Simulation summary

LDA predicts that Mo substituting for Ge in half-Heusler TiPtGe (F-43m) (25% Mo) (remark: doubtful: the moment doesn't fit the electron count, so bands are partly filled on this k-mesh) has a total magnetic moment per cell of 0.632 Bohr magnetons and a maximum site-projected spin moment of 0.327 Bohr magnetons.
PBEsol predicts that P substituting for O in rutile SnO2 (P42/mnm) (3.12% P) has a total magnetic moment per cell of 1 Bohr magnetons and a maximum site-projected spin moment of 0.489 Bohr magnetons.
HSEsol predicts that neutral O at an interstitial site (Oᵢ) in Cu15 Ni1 (#187) (48-atom cell) has an electronic density of states near the Fermi level (within about 0.4 eV) of 0.239 states/eV per atom.
HSE06+D3(BJ) predicts that a neutral H interstitial in In8Te2Se3S3 (Pm) (32-atom cell) has a computed largest spacing between adjacent energy levels near the Fermi level of 0.456 eV, a computed occupied-unoccupied gap of 0.231 eV, a total magnetic moment per cell of 1 Bohr magnetons and a maximum site-projected spin moment of 0.153 Bohr magnetons.
LDA gives Al2 N1 P1(1 1 0) (#26) (12.0 Å film) an electron affinity of 4.0 eV.
r²SCAN predicts that Hf1 S6 Zr2 (#164) has a cell volume per atom of 19 Å3/atom.
r²SCAN+rVV10 predicts that an atomically thin sheet of Co1 F2 O6 S2 (#147) (2 layers) has an average distance from each atom to its closest neighbor of 1.524 Å and a z_max − z_min of the atomic positions of 12.90 Å.
r²SCAN predicts that Au1 Mo1 V2(1 1 0) (#123) (11.0 Å film) has a surface energy γ of 2.1 J/m².